r²SCAN run on ScCoAs2 in No. 129 finished: C_abs/V of a small sphere in water (400–700 nm) = 16 μm²/μm³, C_abs/V of a small sphere in water (700–1350 nm) = 5.1 μm²/μm³
r²SCAN run on Dy4NiGa12 in Im-3m finished: C_abs/V of a small sphere in water (400–700 nm) = 10 μm²/μm³, C_abs/V of a small sphere in water (700–1350 nm) = 3.5 μm²/μm³
r²SCAN run on YSc2Pd9 in No. 123 finished: C_abs/V of a small sphere in water (400–700 nm) = 8.3 μm²/μm³, C_abs/V of a small sphere in water (700–1350 nm) = 5.6 μm²/μm³
r²SCAN run on CaRu2Ge2 in No. 139 finished: C_abs/V of a small sphere in water (400–700 nm) = 16 μm²/μm³, C_abs/V of a small sphere in water (700–1350 nm) = 7.0 μm²/μm³
r²SCAN run on BaCa4Zn in No. 123 finished: C_abs/V of a small sphere in water (400–700 nm) = 52 μm²/μm³, C_abs/V of a small sphere in water (700–1350 nm) = 6.6 μm²/μm³
r²SCAN run on Ta5Mo4Au in No. 123 finished: C_abs/V of a small sphere in water (400–700 nm) = 12 μm²/μm³, C_abs/V of a small sphere in water (700–1350 nm) = 4.0 μm²/μm³
r²SCAN run on TiMnIr2 in P4/mmm finished: C_abs/V of a small sphere in water (400–700 nm) = 7.4 μm²/μm³, C_abs/V of a small sphere in water (700–1350 nm) = 3.1 μm²/μm³
r²SCAN run on Nb6Ni16Ge7 in Fm-3m finished: C_abs/V of a small sphere in water (400–700 nm) = 13 μm²/μm³, C_abs/V of a small sphere in water (700–1350 nm) = 4.3 μm²/μm³
r²SCAN run on Cs2In3 in No. 139 finished: C_abs/V of a small sphere in water (400–700 nm) = 18 μm²/μm³, C_abs/V of a small sphere in water (700–1350 nm) = 3.0 μm²/μm³
r²SCAN run on W5As4 in No. 87 finished: C_abs/V of a small sphere in water (400–700 nm) = 12 μm²/μm³, C_abs/V of a small sphere in water (700–1350 nm) = 4.8 μm²/μm³
r²SCAN run on La3Rh4Al2 in C2/m finished: C_abs/V of a small sphere in water (400–700 nm) = 15 μm²/μm³, C_abs/V of a small sphere in water (700–1350 nm) = 5.6 μm²/μm³
r²SCAN run on Ni8ZnGe2 in No. 71 finished: C_abs/V of a small sphere in water (400–700 nm) = 22 μm²/μm³, C_abs/V of a small sphere in water (700–1350 nm) = 3.8 μm²/μm³
r²SCAN run on Sc5TiRh6 in No. 65 finished: C_abs/V of a small sphere in water (400–700 nm) = 18 μm²/μm³, C_abs/V of a small sphere in water (700–1350 nm) = 6.1 μm²/μm³
r²SCAN run on Ru4Rh3Pt2 in No. 12 finished: C_abs/V of a small sphere in water (400–700 nm) = 5.9 μm²/μm³, C_abs/V of a small sphere in water (700–1350 nm) = 1.5 μm²/μm³
r²SCAN run on Ag2Ga2Al3 in No. 2 finished: C_abs/V of a small sphere in water (400–700 nm) = 6.9 μm²/μm³, C_abs/V of a small sphere in water (700–1350 nm) = 1.5 μm²/μm³
r²SCAN run on MnFeNi6 in No. 123 finished: C_abs/V of a small sphere in water (400–700 nm) = 11 μm²/μm³, C_abs/V of a small sphere in water (700–1350 nm) = 4.3 μm²/μm³